Computed values

rhombohedral KAg2AsCl6 [#146], in the KAg2SbCl6 lattice by DFT-PBEsol (remark: doubtful) -> direction-averaged hole mass m<sub>h</sub> (harmonic mean) 2.329 m₀